formula; space group; method; mean electron effective mass [m_e]
ErYCu2O2S2; P4mm, No. 99; r2SCAN; 0.37